Simulation summary

* ZnPbK₂As₂ in P6̄m2, no. 187: GGA-PBEsol (remark: doubtful) density of states N(E) averaged over approximately EF ± 0.2 eV 0.380 states/eV per atom
* V₂Nb₃N₅ in R3̄m, no. 166, at p = 2 GPa: GGA-PBE V/N 9.9 Å³ per atom